Computed values

Pt<sub>4</sub>GeSi (space group P-6m2) (P = 6 GPa) was studied in MACE-MPA-0 (machine-learned potential) (remark: doubtful: it relaxed to a cell whose proportions differ from the given one's by over 8%), where its volume equals 14.8 Å³/atom. Within PBE, MnCuTe<sub>2</sub> (space group P-3m1) is found to have a lattice constant a of 4.150 Å, a lattice constant c of 5.927 Å, a density of 7.019 g/cm³, a mean distance to the nearest neighbour of 2.810 Å, a shortest distance from Cu to its first shell of neighbours of 2.804 Å and a longest distance from Cu to its first shell of neighbours of 2.964 Å. Within PET-OMAD-S (machine-learned potential), Mg2GeO2Se2 (space group Cm) (-3% uniaxial strain along [010]) is found to have an energy relative to the unstrained cell of 4.240 meV/atom and a uniaxial stress, positive in tension of -2.247 GPa. W2Mo2S5Se3 (space group Pm) (+2.4% uniaxial strain along [100], other dimensions held) was studied in GFN1-xTB (tight binding), where its hole mass (harmonic mean over directions) equals 0.965 m_e, its energy relative to the unstrained cell equals 5.118 meV/atom and its uniaxial stress, positive in tension equals 3.684 GPa.